Simulation summary

At the r²SCAN+rVV10 level, a 3-layer WSe<sub>2</sub> structure ordered AbA, CaC, AcA from bottom to top (site order: bottom to top, uppercase = anion) (remark: not checked against measurements) shows an atom-averaged electrostatic potential of layer 2 minus that of layer 1 (counting from the bottom) of 53.6 mV, an electron transfer into layer 2 from the underlying layer 1 of -1.49 ×10¹² cm⁻², an atom-averaged electrostatic potential of layer 3 minus that of layer 2 (counting from the bottom) of -6.6 mV and an electron transfer into layer 3 from the underlying layer 2 of 0.11 ×10¹² cm⁻².
At the optB86b-vdW level, a 4-layer stack of BN in Ab Ca Ab Bc stacking (site order: bottom to top, uppercase = anion) (remark: not checked against measurements) shows an atom-averaged electrostatic potential of layer 2 minus that of layer 1 (counting from the bottom) of -112.5 mV, an atom-averaged electrostatic potential of layer 3 minus that of layer 2 (counting from the bottom) of 140.5 mV and an atom-averaged electrostatic potential of layer 4 minus that of layer 3 (counting from the bottom) of 117.9 mV.